Simulation summary

PET-OMat-S (machine-learned potential) gives CsCl-type LiAg (Pm-3m) (+2% biaxial strain in the (110) plane) a min. optical phonon freq. at Γ (imag. as negative) of 276.0 cm-1.

LDA predicts that A15 GeMo3 has a D(E) averaged from about 0.2 eV below to about 0.2 eV above EF of 0.511 states/eV per atom.